At the r2SCAN+rVV10 level, zb ZnO with 4.17% anion substitution by Se (Zn<sub>48</sub>O<sub>46</sub>Se<sub>2</sub> periodic cell, no epitaxial constraint, relaxed lattice) shows a Zn effective coordination number of 3.9, a mean bond distance of Zn to its bonded neighbours of 1.975 Å, an O effective coordination number of 4.0, a mean bond distance of O to its bonded neighbours of 1.971 Å, a Se effective coordination number of 4.0 and a mean bond distance of Se to its bonded neighbours of 2.339 Å.

According to r2SCAN+rVV10, layered hexagonal (held flat) Zn0.67Mg0.33O with Be on 4.17% of the cation sites (stress-free, one quasi-random Zn30Mg16Be2O48 cell) has a Zn effective coordination number of 4.5, a mean bond distance of Zn to its bonded neighbours of 2.028 Å, a Mg effective coordination number of 4.7, a mean bond distance of Mg to its bonded neighbours of 2.023 Å, a Be effective coordination number of 3.0 and a mean bond distance of Be to its bonded neighbours of 1.655 Å.

According to r2SCAN+rVV10, wurtzite ZnS alloyed with Cd at 33.3% of the cation sites (fully relaxed, single Zn<sub>32</sub>Cd<sub>16</sub>S<sub>48</sub> SQS) has a Zn effective coordination number of 4.0, a mean bond distance of Zn to its bonded neighbours of 2.339 Å, a Cd effective coordination number of 4.0, a mean bond distance of Cd to its bonded neighbours of 2.512 Å, a S effective coordination number of 3.9 and a mean bond distance of S to its bonded neighbours of 2.382 Å.

At the r2SCAN+rVV10 level, polar orthorhombic (Pca21) ZrO2 with Zn on 3.12% of the cation sites and compensating vacancies on 1.56% of the O sites (clamped to the polar phase's (111) plane at 0% biaxial strain, in its own lowest orientation, one quasi-random Zr31ZnO63 cell) shows a Zn effective coordination number of 5.0, a mean bond distance of Zn to its bonded neighbours of 2.084 Å, a Zr effective coordination number of 6.7, a mean bond distance of Zr to its bonded neighbours of 2.143 Å, an O effective coordination number of 3.4 and a mean bond distance of O to its bonded neighbours of 2.141 Å.